Calculated properties

According to rev-vdW-DF2, a sheet of InGaSeTe (remark: doubtful) has an ionization potential of 5.04 eV.
According to PBE+D3(BJ), a freestanding sheet of InGaS$_2$ (two monolayers stacked with a 180° twist, sulfur above gallium) (remark: doubtful) has an ionization potential of 5.70 eV.
According to r2SCAN+D4, a freestanding sheet of Al$_2$SeS has an ionization potential of 6.31 eV.
According to HSE06@PBE, a sheet of InS (two layers, turned 180°, S over In) has an ionization potential of 6.60 eV.
At the r2SCAN+rVV10 level, a freestanding sheet of PbBr$_2$ shows an ionization potential of 7.33 eV.
According to rev-vdW-DF2, a freestanding sheet of MoTe$_2$ has an ionization potential of 5.09 eV.
At the PBE+D3(BJ) level, a sheet of Bi2S3 (two layers, turned 180°, S over S) shows an ionization potential of 6.27 eV.
At the PBE+D3(BJ) level, a sheet of WS2 (two layers, turned 180°, S over W) shows an ionization potential of 5.28 eV.
At the r2SCAN+D3(BJ) level, a sheet of MgI2 (two layers, parallel, I over I) shows an ionization potential of 6.65 eV.
According to HSE03, a freestanding sheet of WSeTe (180°-twisted bilayer with Se in the hollow position) (remark: doubtful) has an ionization potential of 4.27 eV.
According to HSEsol, a sheet of ZrSeTe (two layers, turned 180°, Te over a hollow) (remark: doubtful) has an ionization potential of 5.78 eV.
At the PBE+D3(BJ) level, a freestanding sheet of Ga$_2$TeSe (remark: doubtful) shows an ionization potential of 5.44 eV.
According to PBE+D3(BJ), a sheet of CdInAlS4 (two layers, turned 180°, S over a deeper S) (remark: doubtful) has an ionization potential of 5.07 eV.
At the HSE06@PBE level, a sheet of PtSe2 shows an ionization potential of 5.94 eV.
At the r2SCAN+D3(BJ) level, a freestanding sheet of InGaSSe (two monolayers in the same orientation, selenium above sulfur) (remark: doubtful) shows an ionization potential of 6.52 eV.
At the HSE level, a freestanding sheet of SnS$_2$ (bilayer, parallel stacking, S above subsurface S) shows an ionization potential of 7.32 eV.
At the PBE+D3(BJ) level, a freestanding sheet of MoSTe (two monolayers in the same orientation, tellurium above sulfur) (remark: doubtful) shows an ionization potential of 5.92 eV.
According to r2SCAN+D3(BJ), a freestanding sheet of WSTe (180°-twisted bilayer with S in the hollow position) (remark: doubtful) has an ionization potential of 3.16 eV.
At the HSE06@PBE level, a sheet of Bi2SeTe2 (remark: doubtful) shows an ionization potential of 6.14 eV.
At the PW91 level, a freestanding sheet of SnBiSbTe$_4$ (two monolayers in the same orientation, tellurium above bismuth) (remark: doubtful) shows an ionization potential of 4.70 eV.
At the HSE level, a freestanding sheet of Y$_2$Te$_2$Se (2L, θ = 180°, Te atop Te) shows an ionization potential of 6.23 eV.
At the r2SCAN+D3(BJ) level, a freestanding sheet of Sb$_2$Se$_3$ shows an ionization potential of 5.57 eV.
According to GGA-PBEsol, a freestanding sheet of InSe (bilayer, 0° twist, Se at the hollow site) has an ionization potential of 5.47 eV.
At the PBE+D3(BJ) level, a freestanding sheet of In$_2$SeS (two monolayers stacked with a 180° twist, selenium above indium) (remark: doubtful) shows an ionization potential of 6.04 eV.